orthorhombic NaNdTi2O6 in Pmn21 | r2SCAN meta-GGA | electronic permittivity: 5.61 | lowest optical vibration: 85 cm⁻¹ | highest vibration at Γ, with the longitudinal shift: 819 cm⁻¹ | largest principal refractive index: 2.39 | largest principal Born charge of Ti: 6.86 e